Computed values

r2SCAN gives B2AsP in Pmc21 a formation energy of -0.28 eV per atom.

LAK gives Hf$_4$GaSn in P4/mcc, #124 (periodic 1/1 multilayer) (remark: doubtful: it includes the strain energy of another functional's geometry) a formation energy of -0.32 eV per atom.